DFT results

tetragonal MgPd₅Zn₂ (I4/mmm, No. 139), (100) surface, 10.2 Å film; r2SCAN; E_surf: 1.50 J/m²